DFT results

CdMoN2 in P63/mmc
functional: SevenNet-0 (machine-learned potential)
formation enthalpy: 0.01 eV atom⁻¹

In3Al2P3Sb2 in R3m
functional: PET-OMat-S+D3(BJ) (machine-learned potential)
formation enthalpy: -0.14 eV atom⁻¹

NbZrTa2N4 in Pmm2
functional: r²SCAN+rVV10
formation enthalpy: -1.49 eV atom⁻¹

Ge5HfN8 in R-3m
functional: DFT-r2SCAN
remark: doubtful: two programs disagree under PBEsol
formation enthalpy: -0.24 eV atom⁻¹

ZrCuGaAl in Pmmm
functional: SCAN
remark: doubtful: it includes the strain energy of another functional's geometry
formation enthalpy: -0.51 eV atom⁻¹

La4Ni3O8 in I4/mmm
functional: DFT-HSE06
formation enthalpy: -2.66 eV atom⁻¹

V3NbN4 in I4/mmm
functional: DFT-PBEsol
formation enthalpy: -1.13 eV atom⁻¹

Cd6S2Te3Se in Cm
functional: BLYP
remark: doubtful: it includes the strain energy of another functional's geometry
formation enthalpy: -0.52 eV atom⁻¹

ordered GaP0.625Sb0.375 in Pm
functional: DFT (LDA)
remark: doubtful: it includes the strain energy of another functional's geometry
formation enthalpy: -0.25 eV atom⁻¹

La2Co2Al in Immm
functional: DFT-r2SCAN
formation enthalpy: -0.11 eV atom⁻¹

InSbO4 in C2/m
functional: DFT-PBEsol
formation enthalpy: -1.43 eV atom⁻¹

PbPtS3Se in C2/m
functional: DFT-PBEsol
formation enthalpy: -0.24 eV atom⁻¹

CaCdLaAg in P4mm
functional: BEEF-vdW
formation enthalpy: -0.33 eV atom⁻¹

ZnCdOS in Cc
functional: DFT-PBEsol
formation enthalpy: -0.95 eV atom⁻¹

SnSiC in Cm
functional: DFT-r2SCAN
formation enthalpy: 0.57 eV atom⁻¹

Cd2Hg3Zn3Se8 in P3m1
functional: vdW-DF-cx
remark: doubtful: it includes the strain energy of another functional's geometry
formation enthalpy: -0.39 eV atom⁻¹

Li3Te2 in P-3m1
functional: r²SCAN+D4
formation enthalpy: -0.89 eV atom⁻¹

Zr4S2TeSe5 in P1
functional: HSE06+D3(BJ)
remark: doubtful: it includes the strain energy of another functional's geometry
formation enthalpy: -1.54 eV atom⁻¹

Ag5Se in P-62m
functional: DFT-r2SCAN
formation enthalpy: 0.01 eV atom⁻¹

DyCuP2 in I-4m2
functional: PET-OMat-S (machine-learned potential)
formation enthalpy: -0.81 eV atom⁻¹

CrB4 in Pnnm
functional: DFT-PBEsol
formation enthalpy: -0.35 eV atom⁻¹

SrOBr in C2/m
functional: MACE-MPA-0+D3(BJ) (machine-learned potential)
formation enthalpy: -2.31 eV atom⁻¹

CdHg3ZnTe5 in R3m
functional: optB88-vdW
formation enthalpy: -0.25 eV atom⁻¹

Ag4Sc in I4/m
functional: r²SCAN+SOC
formation enthalpy: -0.20 eV atom⁻¹

In4AsPSb2 in Cm
functional: SevenNet-l3i5 (machine-learned potential)
formation enthalpy: -0.17 eV atom⁻¹

NaBaAgSnTe4 in I-4
functional: PET-OMAD-S (machine-learned potential)
formation enthalpy: -0.66 eV atom⁻¹

Ca2RhAgGa in Imm2
functional: MACE-MPA-0 (machine-learned potential)
formation enthalpy: -0.51 eV atom⁻¹

TlPN2 in Fd-3m
functional: GAM
formation enthalpy: 0.07 eV atom⁻¹

Ni2AuCu3 in P4/mmm
functional: optPBE-vdW
formation enthalpy: 0.03 eV atom⁻¹

NaLiSe in R-3m
functional: DFT-PBEsol
formation enthalpy: -1.03 eV atom⁻¹

CaZn2PI3 in Pm
functional: DFT-PBEsol
formation enthalpy: -0.87 eV atom⁻¹

MgZrRuRh in P4mm
functional: PET-OMat-S (machine-learned potential)
formation enthalpy: -0.55 eV atom⁻¹